| compound | space group | theory | polycrystalline shear modulus in the Voigt-Reuss-Hill approximation [GPa] | Young's modulus (Voigt–Reuss–Hill average) [GPa] | Poisson's ratio (Voigt–Reuss–Hill average) | longitudinal acoustic velocity (polycrystalline average) [km s⁻¹] | aggregate shear-wave velocity VS [km s⁻¹] | ΘD (elastic) [K] |
|---|---|---|---|---|---|---|---|---|
| CaLiLuS3 | C2/m | PET-MAD-S 1.6 (machine-learned potential) | 37.48 | 93.61 | 0.249 | 5.109 | 2.955 | 356.7 |